Formula & Symmetry & System & Theory & Remark & Result \\
\hline
GeTa₂Se₄ & #12 & - & PET-OMat-S (machine-learned potential) & without LO-TO splitting & highest Γ-point phonon frequency 249 cm⁻¹ \\
C₄H₁₁NO₂Se & #31 & using the C₄H₁₁NO₂S cell parameters & rVV10 & - & me* 1.02 m_0 \\
V₈Ir & #139 & - & MS0 & - & calculated electronic band gap 0.00 eV \\
Lu₂AuCu & #26 & - & HSEsol & - & cell volume per atom 21.1 Å³ per atom \\
CaCdPH & #186 & +1% (0001) biaxial strain & LDA & - & hole eff. mass (directional harmonic avg.) 0.617 m_0 \\
YV2Ru3 & P4/mmm & - & MS2 & doubtful: the average over energy may be far from the value at the Fermi level itself, and can even change the other way & near-Fermi-level density of states (DOS, window half-width ≈ 0.2 eV) 0.803 states/eV per atom \\
Ni₂Te & #63 & - & HISS & - & calculated electronic band gap 0.00 eV \\
In₃Ga₃NP₄As & #1 & -0.75% (010) biaxial strain & HLE16 & - & calculated Eg^dir 0.912 eV \\
MgAl₂P₂ & #194 & - & r²SCAN & - & isotropic shear modulus μ (Hill approximation) 50.05 GPa; isotropic Young's modulus in the Voigt–Reuss–Hill (VRH) scheme 123.8 GPa; C11 159.8 GPa; C12 42.84 GPa; C13 35.51 GPa; C33 157.0 GPa \\
Al₇PAs₄Sb₂ & #160 & - & PBEsol & - & cell volume per atom 24.2 Å³ per atom \\
KAgC₂N₂ & #166 & - & HSE06 & - & me* 0.88 m_0 \\
Zr₃HfO₈ & #25 & +4.5% [100]/[010] shear strain & PBEsol & without LO-TO splitting & highest Γ-point phonon frequency 687 cm⁻¹ \\